| Formula | Space group | Functional | Remark | ΔE_mix vs. P63/mmc Be and P63/mmc Mg [meV/atom] |
|---|---|---|---|---|
| MgBe | Pmma | GGA-PBEsol | doubtful: the cell and its end members may not have kept one structure | 339.0 |